{"formula": "amorphous oxide of Ga and Zn in the atomic ratio 2:1", "case": "O atom (bonded to 2 Ga and 1 Zn; 3.15 Å from the defect) at an O vacancy (charge 0; the missing O was bonded to 3 Ga; nearest metals Ga at 1.4 Å, Ga at 1.5 Å, Ga at 2.8 Å, Ga at 3.4 Å and Ga at 3.6 Å)", "xc": "HSE06 on r2SCAN geometries", "remark": "such values missed their lab check; a learned potential made the glass; includes a lasting rearrangement of the glass", "quadrupole coupling C_Q of ¹⁷O [MHz]": 6.18}